Simulation summary

Q: What does MACE-MPA-0 (machine-learned potential) give for Cd4Zn2Se2Te3S (P1) (under biaxial strain of +1% in the (100) plane)?
A: The lowest Γ-point phonon frequency excluding acoustic modes (imaginary reported as negative) is 37.49 cm^-1.

Q: What does M06-SX give for MgZrN2 (R-3m)?
A: The theoretical band gap is 2.41 eV.

Task: estimate the r²SCAN+D3(BJ)-ATM result for Zr4Ta4HgAu3 (I4mm).
Answer: mean atomic volume 19.3 A^3/atom

Q: What does r2SCAN meta-GGA give for Ge3As4 (P-43m) (on the lattice of Sn3As4) (remark: doubtful: the gap is so narrow that the bands may be crossed or inverted)?
A: The theoretical direct gap Eg,dir is 0.088 eV.

Q: What does r2SCAN meta-GGA give for Cd2Hg2ZnSe5 (Cm) (+1.5% biaxial strain in the (001) plane, other dimensions held)?
A: The nearest-neighbor distance averaged over all atoms is 2.604 Å, the shortest Cd–neighbor distance in the first coordination shell is 2.670 Å and the maximum first-shell bond length around cadmium is 2.694 Å.

Task: estimate the HISS+SOC result for MgCd2HgSe4 (P3m1).
Answer: theoretical direct gap Eg,dir 1.392 eV and reciprocal of the direction-averaged inverse hole effective mass 0.274 m_e

Task: estimate the GGA-PBEsol result for Zr2Pt3In2 (R-3m) (remark: without LO-TO splitting).
Answer: ω_max(Γ) 194 cm^-1

Q: What does GGA-PBEsol give for WSe3 (Pm-3m) (remark: without LO-TO splitting)?
A: The ω_max(Γ) is 243 cm^-1.

Task: estimate the PET-MAD-S 1.6 (machine-learned potential) result for Fr2NbSeCl5 (I4mm) (under uniaxial strain of +1.5% in the [001] direction).
Answer: mean atomic volume 32.0 A^3/atom

In the lab, GeTe (R3m) at ambient pressure shows a thermal conductivity of 5.9 W/(m K).
Q: What does GGA-PBEsol give for alpha-GeTe (R3m) (under 1 GPa)?
A: The lowest Γ-point phonon frequency excluding acoustic modes (imaginary reported as negative) is 71.67 cm^-1 and the c-axis phonon thermal conductivity κph at T = 300 K is 4.404 W/mK.

Task: estimate the PET-OMat-S (machine-learned potential) result for In3Al2PSb4 (R3m) (under biaxial strain of +3% in the (0001) plane) (remark: without LO-TO splitting).
Answer: ω_max(Γ) 399 cm^-1

Task: estimate the SCAN+rVV10 result for Mg2PbS3 (P-3m1).
Answer: conduction-band effective mass 0.42 m_e

Task: estimate the HSE06 hybrid DFT result for KAgCaSeS (P-1).
Answer: theoretical direct gap Eg,dir 3.567 eV

Task: estimate the r2SCAN meta-GGA result for YAuZnAl2 (I4mm) (on the lattice of YCuZnAl2).
Answer: electron-phonon resistivity at 300 K 11.7 uOhm cm

Q: What does HSE06 hybrid DFT give for RuAl2 (Fddd) (-1.5% uniaxial strain along [010]) (remark: without LO-TO splitting)?
A: The ω_max(Γ) is 478 cm^-1.

Q: What does GGA-PBEsol give for Na2AgF3 (Immm)?
A: The reciprocal of the direction-averaged inverse hole effective mass is 1.968 m_e, the Voigt–Reuss–Hill shear modulus is 19.60 GPa, the Young's modulus (Voigt–Reuss–Hill average) is 52.54 GPa, the Poisson's ratio from the Hill-averaged bulk and shear moduli is 0.340 and the polycrystalline longitudinal sound velocity is 4.288 km s⁻¹.

Task: estimate the DFT-LDA result for VO2At (Cmcm) (remark: doubtful: it includes the strain energy of another functional's geometry).
Answer: formation enthalpy -1.98 eV atom⁻¹

Q: What does DFT-LDA give for ScGaAl2N4 (Cmmm) (under 16 GPa)?
A: The theoretical band gap is 1.99 eV.

Task: estimate the r²SCAN-L result for Pb2GeSi5 (P3m1).
Answer: N(E) within ~0.2 eV of EF 0.151 states/eV per atom

Task: estimate the HSE06 hybrid DFT result for BeMn4Se2Te3 (Cm) (same cell size and shape as BeCd4Se2Te3).
Answer: net magnetization 2.00 Bohr magnetons per atom

Task: estimate the GGA-PBEsol result for Al5Ga (Cmmm).
Answer: electron-phonon resistivity at 300 K 3.6 uOhm cm

Q: What does GGA-PBEsol give for CaMnSiCO6 (R3)?
A: The conduction-band effective mass is 0.65 m_e.

Task: estimate the PET-MAD-S 1.6+D3(BJ) (machine-learned potential) result for TePI (P3m1) (remark: without LO-TO splitting).
Answer: ω_max(Γ) 323 cm^-1

Q: What does HISS give for ordered Mg0.25Hg0.75O (P-43m) (remark: doubtful: the cell is unstable against strain in DFT)?
A: The C11 is 126.9 GPa, the C12 is 108.2 GPa and the C44 is -1.06 GPa.